DFT results

Compound	System	Functional	Remark	Result
silicon (100) surface in the 2×1 reconstruction with one fluorine atom bonded to each dimer atom	Si atom (in Cl2HSi; bonded to H and 2 Cl, and to F of the surface) of reacted SiHCl3 (split into Cl2FHSi (with F from the slab, with no bond to the surface) and Cl (on Si)), coverage 0.85 per nm²	HSE06 ΔSCF on r²SCAN+rVV10 geometries	its lab check passed, but had no case like this; other products may be lower	Si 2p3/2 XPS peak position on a binding-energy scale zeroed at the adsorbate-free surface's vacuum level and calibrated with one measured line 109.09 eV; binding energy offset of the silicon 2p3/2 photoemission peak from the substrate's own peak 3.37 eV
OH-terminated amorphous SiO2 (4.1 OH nm⁻²)	surface Si atom (bonded to H and 3 O; 3.5 Å below the adsorbate-free surface's top heavy atom) beside reacted SiH3(NiPr2) (split into C6H16NSi (on O) and H (on Si)), coverage 0.69 per nm²	PBEsol ΔSCF on r²SCAN+rVV10 geometries	its lab check passed, but had no case like this; one small patch, and a learned potential made the glass; the surface is metastable, as it has a lower form; other products may be lower	Si 2p3/2 XPS peak position on a binding-energy scale zeroed at the adsorbate-free surface's vacuum level and calibrated with one measured line 108.03 eV; binding energy offset of the silicon 2p3/2 photoemission peak from the substrate's own peak -0.56 eV
Si-terminated bare CoSi2(111) surface (outermost trilayer Si-Co-Si)	surface Si atom (bonded to 4 Co and 3 Si, and to Mo of the adsorbate; 1.5 Å below the adsorbate-free surface's top heavy atom) beside intact adsorbed MoO2Cl2, coverage 0.91 per nm²	RPBE ΔSCF on r²SCAN+rVV10 geometries	its lab check passed, but had no case like this; partly dissociated, with a bond stretched by over 18%	Si 2p3/2 XPS peak position on a Fermi-referenced binding-energy scale calibrated with one measured line 99.56 eV; binding energy offset of the silicon 2p3/2 photoemission peak from the substrate's own peak 0.07 eV
clean (010)-oriented NiSi surface (Pnma convention, b shorter than a and c)	surface Si atom (bonded to 4 Ni and Si, and to N of the adsorbate; 0.2 Å above the adsorbate-free surface's top heavy atom; one of 2 alike) beside reacted N2H4 (split into 2 × NH2 (on Si)), coverage 0.89 per nm²	r²SCAN ΔSCF on r²SCAN+rVV10 geometries	its lab check passed, but had no case like this; the thin slab distorts; the surface is metastable, as it has a lower form; other products may be lower	Si 2p3/2 XPS peak position on a Fermi-referenced binding-energy scale calibrated with one measured line 99.58 eV; binding energy offset of the silicon 2p3/2 photoemission peak from the substrate's own peak 0.01 eV; Si 2p3/2 XPS shift due to initial-state effects, measured from the substrate's own peak -0.24 eV; Si 2p3/2 final-state shift vs. the substrate line 0.25 eV